DFT results

According to r2SCAN+rVV10, the reaction TaCl5 → TaCl4* + Cl* on clean copper (111) surface (simulation cell cross-section 0.88 nm²) (remark: this method missed its lab check on barriers) has a transition-state energy relative to the adsorbed state of 0.20 eV and an apparent activation energy relative to the separated reactants of -1.41 eV.